First-principles data

- α-cristobalite SiO2(101) slab bearing 4.9 single silanols (≡Si-OH) per square nanometer of surface, band of the C-C stretch of CH bonded to two C and Hf (the lower in wavenumber of 2 such; one mode per cell) at the reacting site before the step O-Hf(C5H5)(OH)2* + H2O → O-Hf(OH)3* + CpH (earlier: HfCp(NMe2)3 binds at O-H and loses NMe2 as HNMe2, then H2O replaces the grafted group's NMe2 with OH, releasing HNMe2 (twice)), 1.6 nm² supercell: rev-vdW-DF2 bond length averaged over the stretching bonds 1.422 Å